Relaxed structures from a DFT study of Zn on Al's site at the Al core of the 30° Shockley partial in AlAs (F-43m)

They can include metastable forms and reference structures, such as a clean host or a free molecule. Learned potentials proposed many of the starting structures, and made any amorphous part.

The defect in the dipole's cell (Al287As288Zn, charge +1), relaxed in r2SCAN:
576
Lattice="21.4726 -19.6914 0.9582 20.3661 19.6914 -0.876 0 0 16.0645" pbc="T T T"
As 12.512 9.419 -0.377
Al 14.848 10.238 -0.256
Al 28.768 10.235 -0.31
As 17.216 6.142 -0.204
As 24.185 6.133 -0.168
Al 19.538 6.955 -0.17
Al 26.491 6.955 -0.226
As 19.511 9.411 -0.188
As 26.463 9.407 -0.232
Al 21.829 10.226 -0.182
As 14.868 12.698 -0.236
As 21.832 12.684 -0.151
Al 17.199 13.513 -0.16
Al 24.144 13.5 -0.179
As 21.945 2.855 -0.084
Al 17.285 3.689 -0.134
Al 24.25 3.678 -0.109
As 17.262 15.975 -0.076
As 24.169 15.958 -0.106
Al 19.595 16.8 -0.051
Al 15.239 0.418 0.041
Al 22.077 0.401 0.045
As 12.994 -0.46 0.127
Al 26.917 -2.879 0.234
Al 13.016 -2.922 0.28
As 29.336 -6.966 0.383
As 31.681 -3.612 0.354
Al 10.743 -6.306 0.463
Al 31.657 -6.077 0.466
As 10.779 -3.895 0.469
As 8.402 -7.016 0.593
Al 6.101 -2.9 0.707
Zn 34.042 -2.931 0.776
As 6.147 -0.428 0.846
Al 3.907 0.443 0.951
As 34.332 -0.451 1.128
As 41.267 -0.425 1.06
Al 38.966 0.406 1.118
As 4.236 2.885 1.201
Al 6.596 3.686 1.269
Al 34.606 3.785 1.435
As 6.654 6.145 1.371
Al 32.298 0.672 1.532
As 34.595 6.222 1.496
As 32.276 3.055 1.647
Al 9.001 6.934 1.554
Al 11.347 10.27 1.607
As 11.44 2.819 1.664
As 13.706 6.139 1.709
Al 29.953 7.007 1.666
As 29.942 9.45 1.682
As 9.596 -0.613 1.754
Al 13.763 3.681 1.785
Al 27.699 3.703 1.826
As 20.705 6.134 1.846
As 27.66 6.155 1.78
Al 16.038 6.957 1.791
Al 23.019 6.951 1.837
As 16.02 9.415 1.763
As 22.99 9.407 1.822
Al 18.347 10.231 1.818
Al 25.302 10.222 1.784
As 18.362 12.69 1.847
As 25.297 12.676 1.812
As 18.458 2.861 1.896
As 25.414 2.857 1.907
Al 20.773 3.679 1.91
Al 20.684 13.508 1.867
As 20.738 15.969 1.947
Al 23.057 16.802 1.929
As 30.217 -0.406 2.048
Al 25.577 0.403 2.032
As 16.308 -0.414 2.104
As 23.272 -0.422 2.057
Al 11.786 0.405 2.054
Al 18.611 0.41 2.06
As 18.763 -16.818 2.194
Al 21.081 -15.986 2.16
As 21.146 -13.525 2.241
As 21.084 -3.689 2.185
Al 16.439 -2.87 2.211
Al 23.401 -2.878 2.191
Al 16.545 -12.675 2.296
Al 23.471 -12.706 2.251
As 16.535 -10.224 2.327
As 23.494 -10.244 2.281
Al 18.852 -9.414 2.282
Al 25.823 -9.431 2.325
As 18.826 -6.959 2.267
As 25.818 -6.966 2.3
Al 14.182 -6.162 2.348
Al 21.143 -6.146 2.251
As 14.141 -3.705 2.307
As 28.113 -3.678 2.285
Al 30.462 -2.885 2.301
Al 28.149 -6.149 2.365
Al 9.563 -3.014 2.394
As 30.497 -10.28 2.468
Al 11.895 -9.445 2.461
As 11.88 -7 2.494
As 32.84 -6.943 2.505
Al 7.238 -6.205 2.611
Al 35.186 -6.139 2.726
As 7.254 -3.755 2.665
Al 7.498 0.415 2.733
As 35.234 -3.692 2.796
Al 37.562 -2.908 2.904
As 2.838 -0.424 2.968
Al 0.547 0.418 3.022
As 37.76 -0.429 3.098
Al 35.49 0.473 3.124
As 7.819 2.824 3.263
As 35.679 2.915 3.432
Al 33.443 7.002 3.532
Al 10.189 3.591 3.605
As 10.182 6.074 3.591
As 12.513 9.416 3.639
Al 31.087 3.799 3.677
As 31.118 6.229 3.666
Al 12.511 6.94 3.694
Al 28.776 10.249 3.699
As 14.944 2.857 3.833
As 28.844 2.891 3.85
As 17.211 6.133 3.813
As 24.188 6.138 3.845
Al 19.535 6.95 3.848
Al 26.492 6.966 3.791
As 19.514 9.409 3.827
As 26.469 9.419 3.782
Al 14.848 10.231 3.762
Al 21.833 10.227 3.835
As 14.869 12.694 3.782
Al 24.161 13.51 3.836
As 21.946 2.857 3.928
Al 17.276 3.676 3.886
Al 24.247 3.683 3.905
As 21.845 12.688 3.863
Al 17.2 13.509 3.857
As 17.265 15.973 3.944
As 24.218 15.974 3.907
Al 22.096 0.403 4.046
Al 29.006 0.45 4.019
Al 19.592 16.799 3.968
As 19.799 -0.42 4.06
As 26.732 -0.426 4.072
Al 15.085 0.41 4.079
As 22.223 -16.812 4.162
Al 17.634 -15.971 4.217
Al 24.554 -15.984 4.174
As 17.609 -3.695 4.215
As 24.58 -3.694 4.223
Al 19.915 -2.875 4.184
As 12.748 -0.427 4.19
As 17.675 -13.513 4.293
As 24.627 -13.524 4.263
Al 19.994 -12.696 4.257
Al 26.961 -12.711 4.328
As 20.005 -10.237 4.288
As 26.994 -10.246 4.347
Al 15.378 -9.424 4.348
Al 22.327 -9.424 4.286
As 15.354 -6.973 4.34
As 22.31 -6.964 4.268
Al 17.664 -6.15 4.277
Al 24.635 -6.156 4.294
Al 12.957 -2.881 4.3
Al 26.905 -2.885 4.259
As 13.068 -10.252 4.437
As 29.34 -6.956 4.402
As 31.694 -3.618 4.398
Al 29.33 -9.434 4.452
Al 10.688 -6.145 4.486
Al 31.675 -6.111 4.488
As 10.645 -3.656 4.498
As 8.394 -6.992 4.606
Al 6.173 -2.899 4.718
Al 34.074 -2.909 4.787
As 6.434 -0.433 4.813
Al 4.092 0.412 4.937
As 34.309 -0.421 5.128
As 41.196 -0.424 5.077
Al 38.901 0.418 5.131
As 4.267 2.869 5.208
Al 6.615 3.675 5.268
As 6.663 6.139 5.376
Al 34.599 3.782 5.477
As 34.589 6.218 5.53
Al 9.005 6.932 5.563
Al 11.349 10.259 5.625
Al 32.256 0.66 5.666
As 11.397 2.789 5.705
As 32.27 3.044 5.68
As 13.695 6.12 5.729
Al 29.944 7.016 5.687
As 29.937 9.456 5.691
Al 13.741 3.655 5.811
As 27.652 6.16 5.795
Al 16.031 6.943 5.807
As 16.02 9.403 5.778
As 22.991 9.403 5.839
Al 18.347 10.224 5.832
Al 25.302 10.217 5.802
As 25.294 12.67 5.833
As 18.464 2.86 5.909
As 25.399 2.858 5.922
Al 20.778 3.677 5.926
Al 27.681 3.71 5.86
As 20.708 6.132 5.861
Al 23.021 6.948 5.854
As 18.367 12.685 5.859
Al 20.689 13.507 5.878
Al 23.066 16.807 5.93
Al 18.625 0.408 6.043
As 20.749 15.969 5.954
As 16.328 -0.421 6.056
As 23.24 -0.427 6.075
As 30.171 -0.422 6.072
Al 25.533 0.404 6.054
As 18.747 -16.814 6.214
Al 21.07 -15.983 6.178
As 21.077 -3.693 6.207
Al 16.439 -2.876 6.21
Al 23.392 -2.881 6.211
As 21.139 -13.523 6.258
Al 16.54 -12.678 6.319
Al 23.464 -12.701 6.269
As 23.491 -10.241 6.297
Al 18.849 -9.417 6.302
Al 25.821 -9.431 6.345
As 18.821 -6.961 6.29
As 25.816 -6.967 6.317
Al 14.185 -6.168 6.348
Al 21.139 -6.15 6.271
As 14.141 -3.713 6.284
As 28.111 -3.685 6.304
Al 11.659 0.391 6.273
As 16.532 -10.227 6.351
Al 11.893 -9.45 6.445
As 11.882 -7.007 6.44
Al 28.148 -6.155 6.389
Al 30.452 -2.887 6.36
As 30.497 -10.281 6.483
As 32.839 -6.952 6.534
Al 7.234 -6.217 6.639
Al 9.537 -3.01 6.631
Al 35.181 -6.157 6.738
As 7.233 -3.772 6.719
As 35.218 -3.683 6.837
Al 37.578 -2.891 6.915
As 2.861 -0.416 6.91
Al 0.561 0.419 6.985
Al 7.368 0.44 6.955
As 37.73 -0.422 7.128
Al 35.442 0.446 7.243
As 9.541 -0.605 7.255
As 7.781 2.859 7.3
As 35.662 2.897 7.465
Al 10.167 3.609 7.635
As 10.174 6.087 7.61
Al 33.427 7.021 7.56
Al 31.082 3.801 7.721
As 31.106 6.236 7.678
Al 12.509 6.941 7.712
As 12.514 9.416 7.657
Al 28.767 10.235 7.718
As 14.968 2.858 7.846
As 17.219 6.137 7.828
Al 26.489 6.956 7.816
As 19.514 9.408 7.843
As 26.463 9.408 7.802
Al 14.85 10.23 7.772
As 14.875 12.696 7.789
As 21.942 2.854 7.95
As 28.835 2.888 7.859
Al 17.288 3.685 7.898
Al 24.247 3.677 7.933
As 24.184 6.132 7.865
Al 19.541 6.951 7.863
Al 21.833 10.223 7.851
As 21.836 12.681 7.88
Al 17.209 13.508 7.867
Al 24.148 13.499 7.852
As 17.273 15.971 7.95
As 24.174 15.957 7.925
Al 28.954 0.442 8.035
Al 19.607 16.803 7.976
As 19.764 -0.417 8.085
As 26.686 -0.427 8.071
Al 15.241 0.417 8.074
Al 22.072 0.399 8.072
As 22.229 -16.813 8.168
Al 17.616 -15.981 8.241
Al 24.562 -15.986 8.178
As 17.59 -3.689 8.233
As 24.576 -3.699 8.237
Al 19.9 -2.872 8.201
As 12.996 -0.46 8.159
As 17.67 -13.521 8.313
As 24.629 -13.527 8.269
Al 19.989 -12.702 8.275
Al 26.966 -12.723 8.338
As 20.004 -10.243 8.305
Al 22.325 -9.428 8.304
As 22.308 -6.969 8.285
Al 24.632 -6.159 8.311
Al 17.652 -6.146 8.295
Al 13.016 -2.923 8.312
Al 26.898 -2.881 8.28
As 26.995 -10.255 8.361
Al 15.366 -9.417 8.367
As 15.338 -6.963 8.36
As 29.339 -6.962 8.422
As 31.69 -3.619 8.432
As 13.048 -10.221 8.456
Al 29.33 -9.44 8.469
Al 10.743 -6.306 8.494
Al 31.672 -6.11 8.516
As 10.779 -3.896 8.5
As 8.402 -7.016 8.622
Al 6.104 -2.901 8.739
Al 34.049 -2.832 8.843
As 6.148 -0.429 8.876
Al 3.909 0.443 8.979
As 41.256 -0.421 9.074
Al 38.954 0.411 9.131
As 34.184 -0.37 9.201
As 4.237 2.885 9.232
Al 6.597 3.685 9.301
As 6.654 6.145 9.404
Al 34.544 3.762 9.505
As 34.586 6.207 9.54
Al 9.001 6.932 9.587
Al 11.348 10.258 9.645
As 11.441 2.818 9.696
As 32.236 3.023 9.679
As 13.707 6.137 9.742
Al 29.945 7.021 9.707
As 29.937 9.461 9.712
As 9.596 -0.614 9.787
Al 13.764 3.679 9.818
As 27.658 6.149 9.816
Al 16.039 6.952 9.82
As 16.024 9.409 9.79
Al 18.35 10.228 9.848
Al 25.304 10.222 9.819
As 25.298 12.676 9.845
As 18.459 2.86 9.931
As 25.414 2.857 9.946
Al 20.775 3.677 9.947
Al 27.708 3.692 9.895
As 20.707 6.132 9.881
Al 23.022 6.949 9.874
As 22.992 9.405 9.857
As 18.366 12.688 9.876
Al 20.687 13.508 9.897
As 30.075 -0.441 10.011
As 20.743 15.969 9.975
Al 23.061 16.803 9.958
As 16.311 -0.414 10.137
As 23.247 -0.426 10.092
Al 11.787 0.405 10.086
Al 18.615 0.409 10.095
Al 25.544 0.402 10.08
As 18.756 -16.818 10.224
Al 21.075 -15.987 10.19
As 21.075 -3.694 10.217
Al 16.44 -2.87 10.244
Al 23.39 -2.881 10.225
As 21.142 -13.528 10.272
Al 16.531 -12.683 10.335
Al 23.467 -12.71 10.283
As 23.49 -10.249 10.313
Al 18.846 -9.419 10.315
As 18.821 -6.963 10.3
As 25.809 -6.976 10.333
Al 21.138 -6.151 10.284
As 14.141 -3.704 10.34
As 28.092 -3.7 10.319
Al 32.206 0.668 10.34
As 16.531 -10.231 10.361
Al 25.818 -9.438 10.359
Al 14.182 -6.161 10.381
Al 28.138 -6.161 10.408
Al 9.564 -3.014 10.426
Al 30.417 -2.856 10.37
As 30.496 -10.282 10.503
Al 11.893 -9.442 10.497
As 11.88 -6.997 10.527
As 32.841 -6.953 10.553
Al 7.239 -6.206 10.643
Al 35.187 -6.164 10.749
As 7.255 -3.756 10.697
As 35.239 -3.698 10.822
Al 7.497 0.414 10.765
Al 37.594 -2.893 10.926
As 2.837 -0.424 10.993
Al 0.545 0.419 11.043
As 37.807 -0.432 11.119
Al 35.511 0.38 11.206
As 7.818 2.823 11.295
As 35.666 2.86 11.46
Al 10.188 3.59 11.637
As 10.181 6.072 11.624
Al 33.432 7.009 11.568
Al 31.139 3.829 11.725
As 31.105 6.259 11.701
Al 12.511 6.938 11.728
As 12.513 9.412 11.675
Al 28.775 10.252 11.735
As 17.211 6.134 11.846
Al 26.497 6.964 11.828
As 26.47 9.418 11.817
Al 14.85 10.225 11.786
As 14.873 12.684 11.802
As 14.944 2.857 11.867
As 28.89 2.859 11.881
Al 17.276 3.677 11.919
Al 24.254 3.679 11.947
As 24.191 6.136 11.881
Al 19.536 6.951 11.88
As 19.513 9.41 11.86
Al 21.833 10.229 11.867
As 21.844 12.69 11.897
Al 17.201 13.507 11.885
Al 24.16 13.511 11.869
As 24.215 15.975 11.941
As 21.95 2.857 11.966
As 17.268 15.968 11.97
Al 19.593 16.798 11.994
As 19.801 -0.419 12.1
As 26.698 -0.427 12.11
Al 15.087 0.41 12.112
Al 22.099 0.403 12.092
Al 28.997 0.384 12.059
As 22.222 -16.812 12.19
Al 17.605 -15.989 12.248
Al 24.554 -15.984 12.204
As 17.609 -3.694 12.248
Al 19.915 -2.874 12.218
As 12.749 -0.427 12.223
As 17.67 -13.526 12.324
As 24.627 -13.525 12.294
Al 19.987 -12.704 12.289
As 20.001 -10.243 12.32
Al 22.323 -9.429 12.318
As 22.304 -6.969 12.3
Al 24.628 -6.16 12.327
Al 17.664 -6.149 12.31
As 24.568 -3.702 12.252
Al 12.958 -2.88 12.333
Al 26.887 -2.881 12.292
Al 26.961 -12.711 12.361
As 26.995 -10.246 12.379
Al 15.378 -9.422 12.381
As 15.355 -6.97 12.373
As 29.346 -6.953 12.435
As 31.707 -3.592 12.428
As 13.07 -10.245 12.47
Al 29.332 -9.43 12.487
Al 10.688 -6.142 12.519
Al 31.678 -6.086 12.529
As 10.645 -3.654 12.532
As 8.394 -6.989 12.64
Al 6.172 -2.9 12.751
As 6.43 -0.434 12.845
Al 34.105 -2.881 12.857
Al 32.293 0.659 12.945
Al 4.086 0.412 12.969
As 41.219 -0.427 13.105
As 34.433 -0.452 13.25
Al 38.929 0.411 13.166
As 4.264 2.868 13.239
Al 6.613 3.674 13.3
As 6.662 6.138 13.408
Al 34.579 3.771 13.49
As 34.598 6.215 13.552
Al 9.004 6.933 13.595
As 11.396 2.789 13.737
As 32.294 2.998 13.697
Al 29.946 7.025 13.721
As 29.937 9.464 13.731
Al 11.346 10.269 13.656
Al 13.74 3.656 13.844
As 13.694 6.12 13.763
As 27.66 6.149 13.828
Al 16.029 6.947 13.839
As 16.016 9.408 13.81
Al 25.302 10.219 13.834
As 18.463 2.862 13.943
Al 27.714 3.691 13.868
As 20.708 6.134 13.895
Al 23.021 6.95 13.886
As 22.99 9.405 13.872
Al 18.344 10.228 13.864
As 18.361 12.688 13.894
As 25.292 12.671 13.866
Al 20.683 13.509 13.911
As 25.42 2.857 13.96
Al 20.778 3.679 13.96
As 20.741 15.971 13.988
Al 23.06 16.808 13.964
As 16.328 -0.42 14.091
As 23.255 -0.424 14.124
As 30.3 -0.375 14.055
Al 18.626 0.41 14.079
Al 25.555 0.401 14.104
As 18.751 -16.817 14.237
Al 21.07 -15.984 14.206
As 21.08 -3.691 14.241
Al 16.44 -2.874 14.243
Al 23.396 -2.88 14.245
As 21.141 -13.524 14.288
Al 16.541 -12.677 14.347
Al 23.464 -12.701 14.3
As 23.491 -10.241 14.329
Al 18.851 -9.415 14.334
As 18.823 -6.959 14.322
As 25.817 -6.966 14.347
Al 21.141 -6.148 14.304
As 14.142 -3.711 14.317
As 28.112 -3.676 14.316
Al 11.657 0.391 14.305
As 16.536 -10.225 14.382
Al 25.821 -9.429 14.376
Al 14.186 -6.166 14.38
Al 28.148 -6.144 14.418
Al 30.447 -2.833 14.381
As 30.497 -10.282 14.515
Al 11.894 -9.446 14.476
As 11.883 -7.002 14.473
As 32.841 -6.947 14.565
Al 7.233 -6.217 14.673
Al 9.536 -3.01 14.664
Al 35.192 -6.154 14.759
As 7.231 -3.771 14.752
As 35.237 -3.721 14.851
Al 37.561 -2.907 14.94
As 2.862 -0.416 14.946
Al 0.562 0.417 15.024
Al 7.364 0.44 14.988
As 37.804 -0.439 15.172
As 9.539 -0.605 15.286
Al 35.535 0.444 15.254
As 7.779 2.858 15.332
As 35.691 2.903 15.47
As 10.173 6.087 15.642
Al 33.436 7.025 15.572
Al 10.165 3.61 15.667
Al 31.12 3.792 15.684
As 31.12 6.23 15.706
Al 12.507 6.945 15.743
As 14.966 2.859 15.879
As 28.869 2.89 15.89
Al 29.064 0.443 16.013
As 19.768 -0.415 16.12
As 26.771 -0.419 16.114
As 22.227 -16.813 16.2
Al 24.56 -15.987 16.21
Al 19.904 -2.87 16.234
Al 17.633 -15.974 16.267
As 17.681 -13.514 16.341
As 24.628 -13.528 16.301
Al 19.997 -12.696 16.306
As 20.01 -10.237 16.337
Al 22.33 -9.422 16.336
As 22.315 -6.963 16.317
Al 24.64 -6.151 16.341
Al 17.655 -6.144 16.327
As 17.593 -3.687 16.266
As 24.59 -3.69 16.268
Al 26.964 -12.723 16.37
As 26.993 -10.257 16.393
Al 15.369 -9.414 16.396
As 15.341 -6.96 16.392
As 13.052 -10.218 16.485
Al 29.326 -9.439 16.5
